Calculated properties

Zr2V3C2N3 [I4mm] | GGA-PBE | density of states within about 0.2 eV of the Fermi energy: 0.694 states/eV per atom
D022 TiAl3 | GGA-PBEsol | density of states within about 0.2 eV of the Fermi energy: 0.436 states/eV per atom | average band velocity magnitude at E_F: 4.600 10⁵ m/s
LaB6 [Pm-3m, cubic] | r²SCAN | density of states within about 0.2 eV of the Fermi energy: 0.116 states/eV per atom
PdAuSn8 [C222, orthorhombic], [010] axis strained uniaxially by +1.6% | GGA-PBE | density of states within about 0.2 eV of the Fermi energy: 0.389 states/eV per atom
InGaAsBi [Cm, monoclinic], with the lattice vectors of InGaAsSb | GGA-PBEsol (remark: doubtful) | density of states within about 0.2 eV of the Fermi energy: 0.052 states/eV per atom
Cu [Fm-3m, cubic] | GGA-PBE | density of states within about 0.2 eV of the Fermi energy: 0.291 states/eV per atom | average band velocity magnitude at E_F: 11.01 10⁵ m/s
NiFe [R-3m, rhombohedral] | GGA-PBEsol | density of states within about 0.2 eV of the Fermi energy: 0.894 states/eV per atom | average band velocity magnitude at E_F: 3.536 10⁵ m/s | electron spin polarization in an energy window around E_F: -48.02 % | maximum local spin moment: 2.431 Bohr magnetons [expt.: Fe0.5Ni0.5 (alloy, Fm-3m): ordered moment 2.54 μB (single crystal, for Fe, 300 K, disordered, neutron scattering)]
Ta3SiGe4 [P-43m, cubic] | PW91 | density of states within about 0.2 eV of the Fermi energy: 0.669 states/eV per atom
TiIrCo2 [P4/mmm], -0.5% biaxial strain in the (110) plane | rSCAN | density of states within about 0.2 eV of the Fermi energy: 0.950 states/eV per atom | average band velocity magnitude at E_F: 3.261 10⁵ m/s
PdNi [Pm-3m] | GGA-PBEsol | density of states within about 0.2 eV of the Fermi energy: 1.497 states/eV per atom | average band velocity magnitude at E_F: 2.690 10⁵ m/s | maximum local spin moment: 0.825 Bohr magnetons | relative energy E_rel (reference: C2/m structure): 49.68 meV/atom
Bh CoPt [P-6m2, hexagonal], pressurized to 4 GPa | GGA-PBEsol | density of states within about 0.2 eV of the Fermi energy: 0.975 states/eV per atom | average band velocity magnitude at E_F: 3.714 10⁵ m/s | electron spin polarization in an energy window around E_F: -63.59 % | maximum local spin moment: 1.876 Bohr magnetons [expt.: CoPt (CuAuI type, P4/mmm) at ambient pressure: ordered moment 1.6 μB (for Co, ordered)]
MnHg2Pb2 [Fmmm, orthorhombic] | vdW-DF-C09 | density of states within about 0.2 eV of the Fermi energy: 0.578 states/eV per atom | electron spin polarization in an energy window around E_F: -15.08 % | maximum local spin moment: 2.891 Bohr magnetons
Ga2Ta3 [P4/mbm, tetragonal] | r²SCAN | density of states within about 0.2 eV of the Fermi energy: 0.285 states/eV per atom
ZrTiVSi3 [Amm2, orthorhombic], [001], [010] shear strain component = +2.25% | GGA-PBEsol | density of states within about 0.2 eV of the Fermi energy: 0.475 states/eV per atom | strain energy: 2.760 meV/atom | shear component of the stress tensor: 2.598 GPa
FeSi2 [P4/mmm] | RPBE | density of states within about 0.2 eV of the Fermi energy: 0.384 states/eV per atom
LaGeGa [I-4m2, tetragonal] | GGA-PBEsol | density of states within about 0.2 eV of the Fermi energy: 0.378 states/eV per atom
BaAlSi [P-6m2, hexagonal], -1.5% isotropic strain within the (0001) plane | AM05 | density of states within about 0.2 eV of the Fermi energy: 0.577 states/eV per atom | average band velocity magnitude at E_F: 4.208 10⁵ m/s | strain energy: 5.669 meV/atom | mean in-plane normal stress in the tension-positive convention: -2.289 GPa
BaMnPBi [I-4m2, tetragonal], with the lattice vectors of BaMnPSb | GGA-PBE | density of states within about 0.2 eV of the Fermi energy: 0.517 states/eV per atom | maximum local spin moment: 3.692 Bohr magnetons
Ti6O [P-31m, trigonal] | DFT-LDA | density of states within about 0.2 eV of the Fermi energy: 0.766 states/eV per atom
FeNi2 [I4/mmm] | GGA-PBEsol | density of states within about 0.2 eV of the Fermi energy: 0.837 states/eV per atom | average band velocity magnitude at E_F: 3.578 10⁵ m/s | electron spin polarization in an energy window around E_F: -49.91 % | arithmetic mean of the Voigt and Reuss shear moduli: 101.0 GPa | isotropic Young's modulus in the Voigt–Reuss–Hill (VRH) scheme: 261.7 GPa | C11: 378.0 GPa
NbTi3Si2Ge2 [Pmm2] | GGA-PBEsol | density of states within about 0.2 eV of the Fermi energy: 0.513 states/eV per atom
ZrMoTe4 [P-6m2, hexagonal] | rVV10 | density of states within about 0.2 eV of the Fermi energy: 0.293 states/eV per atom
1T-MoTe2 [P-3m1, trigonal], pressurized to 1 GPa | DFT-LDA | density of states within about 0.2 eV of the Fermi energy: 0.391 states/eV per atom | average band velocity magnitude at E_F: 3.404 10⁵ m/s
Al2WMo [C2/m, monoclinic] | GGA-PBE | density of states within about 0.2 eV of the Fermi energy: 0.525 states/eV per atom | average band velocity magnitude at E_F: 6.346 10⁵ m/s
Mn6InGaC2 [P4/mmm, tetragonal], ε_biax = +3% in the (001) plane, all other strains zero | GGA-PBE | density of states within about 0.2 eV of the Fermi energy: 0.973 states/eV per atom | electron spin polarization in an energy window around E_F: -28.19 % | maximum local spin moment: 2.622 Bohr magnetons | strain energy: 23.21 meV/atom | mean in-plane normal stress in the tension-positive convention: 6.142 GPa
CuTe [F-43m] | r²SCAN | density of states within about 0.2 eV of the Fermi energy: 0.735 states/eV per atom | average band velocity magnitude at E_F: 6.324 10⁵ m/s | arithmetic mean of the Voigt and Reuss shear moduli: 8.21 GPa | isotropic Young's modulus in the Voigt–Reuss–Hill (VRH) scheme: 23.59 GPa | C11: 67.36 GPa | C12: 59.78 GPa
hcp Ag [P63/mmc] | PBE+rVV10L | density of states within about 0.2 eV of the Fermi energy: 0.278 states/eV per atom | average band velocity magnitude at E_F: 13.44 10⁵ m/s
CuO [P42/mmc, tetragonal], pressurized to 2 GPa | vdW-DF-cx | density of states within about 0.2 eV of the Fermi energy: 0.566 states/eV per atom | average band velocity magnitude at E_F: 2.918 10⁵ m/s
PdNb2Te6, 2D sheet | DFT-LDA | density of states within about 0.2 eV of the Fermi energy: 0.302 states/eV per atom
NbSe2, 2D sheet, with the lattice vectors of NbS2 | GGA-PBEsol | density of states within about 0.2 eV of the Fermi energy: 0.915 states/eV per atom
Ta2NbN3 [P-6, hexagonal], +0.5% isotropic strain within the (10-10) plane | GGA-PBEsol (remark: doubtful) | density of states within about 0.2 eV of the Fermi energy: 0.107 states/eV per atom
Ni4MnAl3 [Im-3m, cubic] | WC | density of states within about 0.2 eV of the Fermi energy: 0.565 states/eV per atom | electron spin polarization in an energy window around E_F: -23.96 % | maximum local spin moment: 3.214 Bohr magnetons